cubic WNi4Pt in F-43m, #216; r²SCAN; μ_Ni: 0.33 μB
LaIrSb in Pnma; r²SCAN; Bader partial charge averaged over La sites: 1.51 e; Bader partial charge averaged over Ir sites: -1.37 e; Bader partial charge averaged over Sb sites: -0.14 e